When CsHSe(100) surface (#11) (t_film = 9.5 Å) is calculated with mBEEF, the electron affinity χ is 1.30 eV.